First-principles data

At the r2SCAN level, an extra La atom in amorphous Al2SiO5 (Fermi level at mid-gap) (remark: not checked against measurements; a learned potential made the glass) shows a most stable charge state of 3 e.
At the HSE06 on r2SCAN geometries level, a-SiOₓ with x = 1.75 and one extra Cu atom (Fermi level at mid-gap) (remark: not checked against measurements; the glass is a bond-switching model) shows a most stable charge state of 1 e.
According to PBEsol on r2SCAN geometries, an Co-atom interstitial in amorphous SiCN:H film material with hydrogen concentration of 39 at.% (Fermi level at mid-gap) (remark: not checked against measurements; the glass is a bond-switching model; this method may prefer other sites) has a most stable charge state of 0.00 e.
At the r2SCAN level, an Cu-atom interstitial in amorphous SiCN:H film material with hydrogen concentration of 21 at.% (Fermi level at mid-gap) (remark: not checked against measurements; the glass is a bond-switching model; charge or spin leaves the guest in some cells; the guest binds to a flaw of the glass in some cells) shows a most stable charge state of 0.00 e.
According to r2SCAN+rVV10 on r2SCAN geometries, one excess Cs atom in organosilicate low-k dielectric (SiCOH) with 1/4 of bridges as CH2 (Fermi level at mid-gap) (remark: not checked against measurements; the glass is a bond-switching model) has a most stable charge state of 1 e.
According to PBEsol on r2SCAN geometries, an extra Au atom in hydrogenated amorphous silicon, with 10% H (Fermi level at mid-gap) (remark: not checked against measurements; a learned potential made the glass; no lower charge was tried) has a most stable charge state of -1 e.
At the HSE06 on r2SCAN geometries level, interstitial Co in a-SiN:H with 20 at.% H (Fermi level at mid-gap) (remark: not checked against measurements; the glass is a bond-switching model; no lower charge was tried) shows a most stable charge state of 1 e.
According to HSE06 on r2SCAN geometries, interstitial Li in amorphous MgAl2O4 (Fermi level at mid-gap) (remark: not checked against measurements; a learned potential made the glass) has a most stable charge state of 1 e.
At the HSE06 on r2SCAN geometries level, a-C:H (36% H) containing one added K atom (Fermi level at mid-gap) (remark: not checked against measurements; the glass is a bond-switching model) shows a most stable charge state of 1 e.
According to r2SCAN, one La interstitial in organosilicate glass (SiCOH) with one CH3 per Si (Fermi level at mid-gap) (remark: not checked against measurements; the glass is a bond-switching model; a higher charge may be more stable) has a most stable charge state of 1 e.
At the PBEsol on r2SCAN geometries level, an extra Mo atom in organosilicate glass (SiCOH) with one methyl group to each Si (Fermi level at mid-gap) (remark: not checked against measurements; the glass is a bond-switching model; a higher charge may be more stable) shows a most stable charge state of 1 e.
According to r2SCAN, an extra Zn atom in amorphous TiO2 (Fermi level at mid-gap) (remark: not checked against measurements; a learned potential made the glass) has a most stable charge state of 2 e.